Computed values

a UGe3(111) slab (No. 221) (t_film = 9.6 Å) was studied in r2SCAN+SOC, where its density of states N(E) averaged over approximately EF ± 0.2 eV equals 1.504 states/eV per atom.
Within AM05, the point defect Pt(Pd) in HfPd (No. 63) (substituted fraction x = 1/12) (remark: doubtful: it includes the strain energy of another functional's geometry) is found to have a substitution energy of -0.9 eV.
Within r²SCAN, the (100) surface of CrCuAl (P4/nmm) (8.8 Å film) is found to have a theoretical bandgap energy of 0.0 eV.
Within vdW-DF-C09, the point defect Sb(As) in Ge2As2Te5 (No. 164) (substituted fraction x = 1/8) (remark: doubtful: it includes the strain energy of another functional's geometry) is found to have a substitution energy of -0.2 eV.
The (100) surface of TaCo4Al3 (I4/mmm) (10.2 Å film) was studied in HSE12, where its theoretical bandgap energy equals 0.0 eV.
Within GGA-PBEsol, In4GaAsSb4 (No. 160) is found to have a C33 of 87.69 GPa, a C44 of 20.33 GPa, a νH of 0.290, an empirically predicted hardness HV of 3.395 GPa, a polycrystalline P-wave velocity of 3.673 km/s and a speed of sound (shear waves, polycrystal) of 1.996 km/s.
Within HSE06, the (110) surface of CaSc4Zn5 (P4/mmm) (9.5 Å film) is found to have an electron work function of 3.7 eV.
Within GGA-PBEsol, the point defect Zr(Pd)[0] in Zr4CoPd (No. 124) (24-atom supercell) is found to have a density of states N(E) averaged over approximately EF ± 0.4 eV of 1.197 states/eV per atom.
Within r²SCAN, Sc3ZnO (Pm-3m) is found to have an a-axis lattice constant of 4.346 Å.
Within MS0, Hf4Ti3C2N5 (No. 160) (remark: doubtful: it includes the strain energy of another functional's geometry) is found to have a ΔHf of -1.6 eV atom⁻¹.
Within PET-OMAD-S (machine-learned potential), Sr2HfTe4 (Pbam) is found to have a V/N of 34 Å3/atom.
Within r²SCAN, the point defect V(Mo)[0] (next to 12 Fe and 4 Mo) in Mo3RuFe8 (No. 156) (36-atom supercell) (remark: doubtful) is found to have a density of states N(E) averaged over approximately EF ± 0.4 eV of 0.871 states/eV per atom, a spin polarization around the Fermi energy of -22.53 %, a total spin moment per cell of 61.98 Bohr magnetons and a largest on-site spin moment of 2.760 Bohr magnetons.
Within r²SCAN, the point defect Zn(Ag) (next to 3 Ag, 12 Au and 1 Sr) in SrAu8Ag3 (No. 8) (substituted fraction x = 1/9) is found to have a substitution energy of 0.2 eV.
a ScAuCuGa(110) slab (No. 216) (t_film = 11.2 Å) was studied in EV93, where its density of states N(E) averaged over approximately EF ± 0.2 eV equals 0.473 states/eV per atom.
Y2SiGeO7 (P43) was studied in LDA, where its directionally averaged hole effective mass (harmonic mean) equals 5.766 m0.
Within GGA-PBEsol, Al substituting for Pt in Pt3In8Ga (Pm-3m) (1 in 6) is found to have a density of states N(E) averaged over approximately EF ± 0.4 eV of 0.333 states/eV per atom.
Within HSE06, the point defect Sn(i)[0] in Zn2SnSe4 (No. 111) (supercell size: 28 atoms, reference: pure elements) (remark: doubtful: it includes the strain energy of another functional's geometry) is found to have a defect formation energy of 2.5 eV.
The (110) surface of NbCoGe (F-43m) (6.0 Å film) was studied in r2SCAN+rVV10 (remark: doubtful: it includes the strain energy of another functional's geometry), where its specific surface energy equals 2.9 J/m².
Within HSE06, InGaAl4Sb4As2 (Cm) is found to have a theoretical bandgap energy of 0.8 eV.
Within r²SCAN, the point defect P(S) (next to 4 Zn) in MgZn2S3 (No. 157) (substituted fraction x = 1/18) is found to have a total spin moment per cell of 0.999 Bohr magnetons and a largest on-site spin moment of 0.216 Bohr magnetons.
The point defect Ar(i)[0] in NaSrCuF6 (No. 149) (27-atom supercell) was studied in r²SCAN, where its largest atomic shift in the host crystal equals 1.119 Å.
CaMg6Gd (P-6m2) was studied in GGA-PBEsol, where its V/N equals 25 Å3/atom.
The point defect Pt(Au) in ZrAuAl2 (No. 123) (substituted fraction x = 1/8) was studied in v2-sregTM, where its density of states N(E) averaged over approximately EF ± 0.4 eV equals 0.403 states/eV per atom.
Within HSE06, the point defect Ni(Ir) in Hf2MnIr (No. 123) (substituted fraction x = 1/8) (remark: doubtful: it includes the strain energy of another functional's geometry) is found to have a substitution energy of 1.6 eV.
In experiments on Ti2InN (P63/mmc), the density is 6.54 g/cm³ (theoretical density from lattice parameters). Within r²SCAN, Ti2InN (R-3m) is found to have an a-axis lattice constant of 3.069 Å, a cell parameter along the c axis of 21.11 Å, a calculated density of 6.499 g cm⁻³, a mean nearest-neighbour distance of 2.316 Å and a shortest interatomic distance of 2.094 Å.
Within PBEsol+D3, CdPbP2 (I-42d) is found to have a ΔHf of 0.1 eV atom⁻¹.
Within r²SCAN, the point defect Sb(As) (site 2 of 2) in ordered AlP0.5As0.5 (No. 21) (substituted fraction x = 1/18) is found to have a theoretical max. energy gap near EF of 1.673 eV and a theoretical electronic gap between occupied and empty levels of 1.673 eV.
Within N12-SX, a CaYIr(110) slab (No. 216) (t_film = 16.6 Å) (remark: doubtful: it includes the strain energy of another functional's geometry) is found to have a specific surface energy of 0.9 J/m².
Within HSE06+D3, the point defect Si(C) in Sc2CF2 (No. 164) (8.33% Si-doped) is found to have an a-axis lattice constant of 3.319 Å, a cell parameter along the c axis of 6.669 Å, an average distance from the dopant site to its 6 nearest neighbors of 2.479 Å and a relative change in volume per atom of 0.875 %.
CaLa2P (No. 166) was studied in GGA-PBEsol, where its lowest q = 0 optical phonon frequency ν_opt (minus sign if imaginary) equals 51.45 cm^-1.
Within PET-OMat-S (machine-learned potential), MnFe4 (No. 139) (remark: without LO-TO splitting) is found to have an ω_max(Γ) of 288 cm^-1.
Sn substituting for Rh in PuRh3 (Pm-3m) (1 in 24) was studied in r²SCAN (remark: doubtful: the cells may be in different spin or electronic states, so their differences needn't come from the stated change), where its substitution energy equals -18.5 eV.